Computed values

Ho3Mn9Co2B4 (P6/mmm) / r²SCAN / formation energy: -0.23 eV per atom